{"formula": "LiCuIn2Te4", "sg": "I-4", "xc": "r2SCAN meta-GGA", "volume [Å³ per atom]": 31.7}
{"formula": "rhombohedral Bi₆GaO₁₂", "sg": "R3̄", "xc": "r2SCAN meta-GGA", "remark": "the magnetic order is undecided", "magnetization M [μB per atom]": 0.09}
{"formula": "triclinic Na₆ScTa₃Si₆O₂₄", "sg": "P1", "xc": "r2SCAN meta-GGA", "compression modulus [GPa]": 106}
{"formula": "trigonal InGe₂SbTe₅", "sg": "P3m1", "xc": "r2SCAN+rVV10", "shear modulus G [GPa]": 13, "E [GPa]": 36}